Calculated properties

Crystal  Space group  Theory  Result
trigonal Rb2LiRuCl6  No. 164  r2SCAN+rVV10  net spin moment 0.00 μB/atom
orthorhombic La4InN  No. 63  r²SCAN  volume per atom 29.1 Å³ per atom